Computed values

tetragonal Ca4MgAg3 (P4/mmm), Au substitutional on Ag (Au_Ag) (site 2 of 3), 1 in 12 | PBEsol | substitution energy E_sub: -0.89 eV
orthorhombic Sr4RuMnO8 (Cmmm), N substitutional on O (N_O) (next to 1 Mn), 1 in 16 | PBEsol (remark: not the ground state) | substitution energy E_sub: 4.21 eV
Pt9CuSn2 (P4/mmm), Zn substituting for Pt (site 4 of 4), 1 in 18 | PET-OMat-S (machine-learned potential) | substitution energy E_sub: -0.82 eV
alpha-TeO2 (P4_12_12), Ag substitutional on Te (Ag_Te), 1 in 16 | HSE06 (remark: doubtful: it includes the strain energy of another functional's geometry) | substitution energy E_sub: 5.07 eV
CdI2-type PdTe2, S substitutional on Te (S_Te), 1 in 36 | PBEsol | substitution energy E_sub: 0.35 eV
FeIr3 (P4/mmm), Ca substituting for Ir (site 1 of 2), 1 in 24 | SevenNet-0 (machine-learned potential) | substitution energy E_sub: 0.78 eV
hexagonal Ti2Co3Ge (P6_3/mmc), As substitutional on Ge (As_Ge), 1 in 6 | HSE06 (remark: doubtful: it includes the strain energy of another functional's geometry) | substitution energy E_sub: -0.60 eV
monoclinic Sc4BiAsSe2 (P2/m), S substitutional on Se (S_Se) (site 2 of 2), 1 in 8 | PBEsol | substitution energy E_sub: -0.70 eV
TaTi3C4 (Cmmm), Mn substituting for Ti (site 1 of 2), 1 in 12 | HSE06 (remark: doubtful: it includes the strain energy of another functional's geometry) | substitution energy E_sub: 3.74 eV
orthorhombic Y3ZrAs4 (Cmmm), P substitutional on As (P_As) (next to 4 Y and 2 Zr), 1 in 16 | PBEsol | substitution energy E_sub: -0.25 eV
rhombohedral In4AlAs3Sb2 (R3m), Te substitutional on Sb (Te_Sb) (next to 4 In), 1 in 8 | PET-OMat-S (machine-learned potential) | substitution energy E_sub: -0.51 eV
β-AgGaO2, Pb substitutional on Ga (Pb_Ga), 1 in 8 | LDA (remark: doubtful: it includes the strain energy of another functional's geometry) | substitution energy E_sub: 3.11 eV
Fe3Si (Fm-3m), Co substituting for Si, 1 in 8 | r²SCAN+rVV10 | substitution energy E_sub: 0.57 eV
cubic SiSn (F-43m), Ga substitutional on Sn (Ga_Sn), 1 in 16 | r2SCAN (remark: doubtful) | substitution energy E_sub: -0.04 eV
Cu2ZnSnS4 (I-4), Bi substituting for S, 1 in 16 | HSE06 (remark: doubtful: it includes the strain energy of another functional's geometry) | substitution energy E_sub: 2.63 eV
HfTiN (P3m1), S substituting for N, 1 in 9 | r2SCAN (remark: doubtful) | substitution energy E_sub: 1.33 eV